formula; system; method; remark; a_iso(¹¹⁹Sn) [MHz]; anisotropic ¹¹⁹Sn hyperfine coupling constant b (A∥ = a + 2b) [MHz]
rutile tin dioxide; scandium on the tin site (Sc(Sn)), charge +1, spin 1, about C2v symmetry, nucleus: Sn with 6 O at 2.06 to 2.08 Å, 3.61 Å from the atom with the most spin, mean of 4 alike; r²SCAN on HSE06 geometries; the isotropic part lacks core polarization; 21.2; -0.58